Calculated properties

We ran HSE03 on the (100) surface of LaFe2AlO6 (Imm2) (11.1 Å film) (remark: doubtful: it includes the strain energy of another functional's geometry) and found that its surface energy is 1.05 J/m2.
When a slab cut parallel to the (100) plane of Sc5SiSe4 (around 9 Å thick, {310} surface in the parent cubic setting, substitutional S on the outermost Se sites) is calculated with DFT-LDA, the density of states within about 0.2 eV of the Fermi level is 0.543 states/eV per atom.
When CsCl-type PtSc(110) (13.8 Å thick film) is calculated with rev-vdW-DF2 (remark: doubtful: it includes the strain energy of another functional's geometry), the surface energy is 1.41 J/m2.
We ran hybrid DFT (HSE06) on a slab cut parallel to the (110) plane of Rh8Ti (film thickness ~11 Å, {100}-oriented with respect to the parent cubic axes) and found that its density of states within about 0.2 eV of the Fermi level is 0.858 states/eV per atom.
We ran PBEsol+DMFT on zinc substituting for cobalt (Zn_Co) (site 1 of 4) in SnCo8Sc3 (#156) (substituted fraction x = 1/24) and found that its largest lasting moment of a d shell in the paramagnet is 0.512 μB and its largest instantaneous moment of a d shell is 1.521 μB.
We ran DFT (r2SCAN) on Fe6CoPt2Ni (P4mm) and found that its formation energy is -0.18 eV/atom.
When Ni2Pd13(010) (#2) (12.6 Å thick film) is calculated with DFT (PBEsol), the surface energy is 1.98 J/m2.
We ran EAM (force field) on Cu2NiCo4(11-20) (#160) (4.9 Å thick film) and found that its surface energy is 2.08 J/m2.
We ran MS0 on the (100) surface of Mg5Se4Te (I-4m2) (8.6 Å film) and found that its electron affinity is 2.94 eV.
We ran DFT-LDA on SnLa3Sb2 (#71) (remark: doubtful: it includes the strain energy of another functional's geometry) and found that its formation energy is -0.99 eV/atom.
When a sheet of TaSn4S5Se5 (Cm) (2 layers) is calculated with r2SCAN+D3(BJ) (remark: doubtful), the work function is 5.48 eV.
We ran hybrid DFT (HSE06) on Ni2PdCo (#123) (remark: doubtful: it includes the strain energy of another functional's geometry) and found that its formation energy is -0.04 eV/atom.